{"compound": "In2Bi2O7", "space_group": "No. 227", "method": "r²SCAN", "remark": "the magnetic order is undecided", "net magnetization [μB/atom]": 0.05}
{"compound": "Zn0.5625Cd0.4375Se/MgSe interface on a (001) InP substrate", "method": "HSE06 with spin–orbit coupling", "conduction band step from Zn0.5625Cd0.4375Se to MgSe [eV]": 0.884, "valence band step from MgSe to Zn0.5625Cd0.4375Se [eV]": 0.864, "calculated band gap of Zn0.5625Cd0.4375Se [eV]": 1.78, "calculated band gap of MgSe [eV]": 3.52}
{"compound": "HfSiS(001)/rhombohedral Al2O3(0001), lattice match 2", "method": "r2SCAN+rVV10", "remark": "this method failed a lab check: work of separation", "ideal work of separation (W_sep) [J m⁻²]": 0.543}
{"compound": "Nb2C(0001) (anti-CdI2 structure) covered by Cr(110)", "method": "r2SCAN+rVV10", "separation work [J m⁻²]": 5.05, "work of adhesion (limited to the metal's work of cohesion) [J m⁻²]": 5.05, "interface distance d_int [angstrom]": 2.39}
{"compound": "anatase titanium dioxide", "space_group": "No. 141", "method": "r²SCAN", "formation energy [eV/atom]": -3.33, "measured": "formation enthalpy = -939.7 kJ/mol (anatase, 298 K)"}
{"compound": "LaAlO3(10−10) (rhombohedral perovskite structure) covered by Nb(110)", "method": "r2SCAN+rVV10", "remark": "this method failed a lab check: a work of adhesion's change between two substrates", "separation work [J m⁻²]": 1.78, "work of adhesion (limited to the metal's work of cohesion) [J m⁻²]": 1.78, "angle of contact [°]": 106}
{"compound": "Pt(111)/CoSn2(100), lattice match 2", "method": "r2SCAN+rVV10", "ideal work of separation (W_sep) [J m⁻²]": 2.71, "closest atomic contact across the interface [angstrom]": 2.53, "Φ(Pt) − Φ(CoSn2) [eV]": 1.46}
{"compound": "Fm-3m VN(100) on F-43m CdS(100)", "method": "r2SCAN+rVV10", "closest atomic contact across the interface [angstrom]": 2.31, "dipole-induced potential shift at the interface [eV]": -0.302}
{"compound": "SnZr4In3Te4", "space_group": "No. 111", "method": "r²SCAN", "net magnetization [μB/atom]": 0.00}
{"compound": "hexagonal La(0001)/AlN(0001)B, lattice match 4", "method": "r2SCAN+rVV10", "closest atomic contact across the interface [angstrom]": 2.47}
{"compound": "AlInN2(110) [wurtzite (10-10)]/RbPrSe2(10-11)", "method": "r2SCAN+rVV10", "ideal work of separation (W_sep) [J m⁻²]": 0.846, "closest atomic contact across the interface [angstrom]": 2.54, "dipole-induced potential shift at the interface [eV]": 0.940}
{"compound": "SiH/SnSe2 bilayer", "method": "r2SCAN+rVV10 with HSE06 band edges", "remark": "unreliable, as it has next to no gap; this method failed a lab check: barrier for holes", "valence band step from SiH to SnSe2 [eV]": -0.887}